First-principles data

According to a collision-limit estimate on ωB97M(2)//PBE0-D3(BJ), the gas-phase reaction [Ga(NEt2)]2 → 2 Ga(NEt2) (remark: not checked against measurements) has an upper bound on log10(k∞/s⁻¹) at 200 °C of 10.1, an upper bound on log10(k∞/s⁻¹) at 300 °C of 11.6 and an upper bound on log10(k∞/s⁻¹) at 400 °C of 12.7.
According to r²SCAN, an O atom (bonded to 3 In and 1 Zn; 2.48 Å from the defect) at interstitial H (charge -1; as H on metal; nearest metals In at 1.9 Å, In at 2.0 Å, In at 2.7 Å, Zn at 2.9 Å and In at 3.2 Å) in a-InGaZnO (In:Ga:Zn = 3:1:1) (remark: such values missed their lab check; a learned potential made the glass; usually not the lowest form at this charge; includes a lasting rearrangement of the glass; the sign means little, as η is near 1) has a ¹⁷O quadrupolar coupling constant C_Q of 2.43 MHz and a quadrupole asymmetry parameter η of 1.
According to HSE06-D3(BJ)//r2SCAN+rVV10, the reaction Al(HCOO)* + F* + HCOOH(g) → Al(HCOO)2* + HF(g) at a top Al atom (originally bonded to 3 O and 3 F) on fluorinated α-Al2O3(0001), with 15.3 F per nm² (1.37 nm² cell) (remark: not checked against measurements) has a ΔE_rxn for the ligand-uptake step of 0.63 eV.
According to CCSD(T)//PBE0-D3(BJ), the gas-phase reaction Al(iPr)Cl2 → AlHCl2 + propene (remark: not checked against measurements) has a reaction enthalpy at 298 K of 105.1 kJ/mol.
According to r²SCAN, an O atom (bonded to 3 In and 1 Zn; 3.68 Å from the defect) at an O vacancy holding two H (charge +2; as one H on metal and a hydroxyl; the missing O was bonded to 3 In and 1 Ga; nearest metals Ga at 1.8 Å, In at 2.3 Å, In at 2.3 Å, In at 2.3 Å and In at 3.5 Å) in a-InGaZnO (In:Ga:Zn = 5:1:3) (remark: such values missed their lab check; a learned potential made the glass) has a ¹⁷O quadrupolar coupling constant C_Q of 3.46 MHz and a quadrupole asymmetry parameter η of 0.58.
According to ωB97X-D3(BJ), an intermediate of the gas-phase ligand exchange IrF6 + SiCl4 → IrClF5 + SiCl3F (quartet, whose only reacting bonds are the old Ir-F and the new Si-F) has an entropy change from the isolated reactants at 298 K and 1 bar of -104.8 J/(mol K), a Hirshfeld charge of the first reactant fragment of -0.29 e and a sum of atomic spin populations over the first reactant of 2.04.
According to r2SCAN+rVV10, a single HF molecule on a pristine freestanding hexagonal SiO₂ bilayer (remark: r2SCAN+rVV10 missed its lab check on the few such cases measured; only a gas that has settled in a well meets a barrier) has a permeation TS energy (gas-phase reference) of -0.078 eV.
At the transition-state theory on ωB97M(2)//PBE0-D3(BJ) level, the gas-phase reaction CoF2 + H2 → CoHF + HF (remark: not checked against measurements; the saddle lies below the separated products; oxidative addition wasn't searched) shows a log10(k_obs/s⁻¹) under pseudo-first-order conditions, 100 Pa co-reactant, 200 °C of -5.5, a log10(k_obs/s⁻¹) under pseudo-first-order conditions, 100 Pa co-reactant, 300 °C of -3.7 and a log10(k_obs/s⁻¹) under pseudo-first-order conditions, 100 Pa co-reactant, 400 °C of -2.4.